{"compound": "hexagonal RbIn2TlSe4", "space_group": "P-6m2", "method": "SCAN+rVV10", "atomic volume [Å^3/atom]": 27.5}